DFT results

BaSr3Pt4Te4 in C2/m by DFT-HSE06 => excess enthalpy over a mechanical mixture of P63/mmc BaPtTe and P63/mmc SrPtTe 4.264 meV per atom